r²SCAN+rVV10 predicts that the (1 0 1) facet of tetragonal Al2SbAs (space group I-42d, tetragonal) (a half layer of Sb termination above Al, from the bulk band edges) has an IP of 5.1 eV.

r²SCAN+rVV10 predicts that CrSb2S6 (space group C2/m) has a calculated band-gap energy of 0.0 eV.

r²SCAN+rVV10 gives the (010) surface of TlGaI4 (space group P21/c) (ending in I (out of GaI) over I, I, Ga (out of GaI), I, Tl, Tl, I, GaI, I, I, I, I, GaI and I) a mean tensile surface stress (τ_11 + τ_22)/2 of 0.0 N/m.

DFT-HSE06 predicts that the P–O complex (P_Si–O_i) in β-trisilicon tetranitride (remark: shallow levels aren't counted) has a max. stable charge state of 1 e.

DD-RSH-CAM predicts that a H interstitial defect (H_i) in burpalite (Na2CaZrSi2O7F2) has a (+/-) thermodynamic transition level above the valence band edge of 6.48 eV and a (+/-) thermodynamic transition level below the conduction band edge of 3.00 eV.

DFT-r2SCAN gives the (1 3 1) facet of monoclinic Ti6C3N2 (space group C2/m, monoclinic) (Ti6C3N2 termination above Ti6C3N2) a mean tensile surface stress (τ_11 + τ_22)/2 of 3.6 N/m.

DFT-r2SCAN predicts that a dilute Ga solute in tetragonal La3In4Ge (space group I4/mcm, tetragonal) (remark: it replaces Ge; with a chemical potential of -0.89 eV for the replaced atom) has an enthalpy of solution from the pure element of -0.56 eV.

DFT-r2SCAN gives the (0 0 1) facet of orthorhombic CeZn3 (space group Pnma, orthorhombic) (Ce termination above Zn) an outward displacement of the outermost Ce atoms relative to the slab centre of 0.03 Å.

DFT-r2SCAN predicts that the (1 1 -1) facet of monoclinic Ba8Ni6N7 (space group C2/c, monoclinic) (a half layer of Ba termination above BaNi and N, from the bulk band edges) has a CBM depth below vacuum of 2.1 eV.

r²SCAN with HSE06 band edges predicts that a native Mg interstitial (Mg_i) in trigonal MgZn4O5 (space group P3m1, trigonal) (in the growth that favours it most) (remark: further charges may be stable) has a formation energy with the Fermi level at midgap of 1.14 eV.

DFT-r2SCAN gives the (6 0 -1) facet of monoclinic CuMg4O5 (space group C2/m, monoclinic) (CuMg4O5 termination above CuMg4O5, from the bulk band edges) an IP of 4.1 eV.

DFT-r2SCAN gives the (1 1 0) facet of beta-bismuth tetratitanate (Bi termination above O, from the bulk band edges) a CBM depth below vacuum of 3.8 eV.